formula & space group & method & colour CIELAB (L*) & colour CIELAB (a*) & colour CIELAB (b*) & colour CIELAB (C*) \\
\hline
Ca$_3$Ir$_4$Sn$_4$ & I$\bar{4}$3m & r2SCAN & 70 & -2 & 4 & 4 \\
MnRhAs$_2$ & P$\bar{3}$m1 & r2SCAN & 77 & -2 & 2 & 3 \\